Calculated properties

We ran GGA-PBEsol on a neutral Ti-on-Hf antisite (Ti_Hf) in Hf2ZrTiO8 (I-42m, #121) (24-atom supercell, referenced to the pure elements) (remark: doubtful) and found that its formation enthalpy is 1.64 eV.
When a neutral N self-interstitial (N_i) in Ti2HfCN2 (I4/mmm, #139) (30-atom supercell, referenced to the pure elements) is calculated with GGA-PBE, the formation enthalpy is 2.65 eV.
We ran GGA-PBEsol on a neutral Ba-site vacancy (V_Ba) (site 1 of 2) in 1:2 ordered perovskite barium magnesium niobium oxide (30-atom supercell, referenced to the pure elements) and found that its formation enthalpy is 9.36 eV.
When a neutral Te-site vacancy (V_Te) (site 2 of 7) in Bi2Sb4Se2Te7 (P1, #1) (30-atom supercell, referenced to the pure elements) is calculated with PBE+D3(BJ), the formation enthalpy is 1.62 eV.
When a neutral O-site vacancy (V_O) (next to 5 Mg and 1 Zn) in Mg2ZnO3 (I4/mmm, #139) ((001) biaxial strain ε = +0.75%, 30-atom cell, relative to the pure elements) is calculated with GGA-PBEsol, the formation enthalpy is 6.01 eV.
When a neutral N-site vacancy (V_N) in Zr4Al2CN (P-3m1, #164) (32-atom supercell, referenced to the pure elements) is calculated with GGA-PBEsol, the formation enthalpy is 4.90 eV.
We ran DFT-LDA on a neutral O-site vacancy (V_O) (next to 2 Si) in bridgmanite (magnesium metasilicate) (40-atom supercell, referenced to the pure elements) (remark: doubtful) and found that its formation enthalpy is 7.11 eV.
When neutral H in an interstitial position (H_i) in wurtzite aluminium nitride (48-atom supercell, Al-rich conditions) is calculated with WC (remark: doubtful: it includes the strain energy of another functional's geometry), the formation enthalpy is 2.71 eV.
We ran SCAN on a neutral O vacancy (site 2 of 4) in SnSiO4 (Pc) (24-atom cell, from the pure elements) (remark: doubtful: it includes the strain energy of another functional's geometry) and found that its formation enthalpy is 5.29 eV.
We ran GGA-PBEsol on a neutral Ti-site vacancy (V_Ti) in TiTaC2 (R-3m, #166) (28-atom supercell, referenced to the pure elements) and found that its formation enthalpy is 6.77 eV.
We ran optB88-vdW on a neutral Pb-on-S antisite (Pb_S) in SnPbSSe (R3m, #160) (28-atom supercell, referenced to the pure elements) (remark: doubtful: it includes the strain energy of another functional's geometry) and found that its formation enthalpy is 3.14 eV.
When a neutral K vacancy in K2TaNbO6 (Fm-3m) (40-atom cell, from the pure elements) is calculated with GGA-PBE (remark: doubtful: it includes the strain energy of another functional's geometry), the formation enthalpy is 4.31 eV.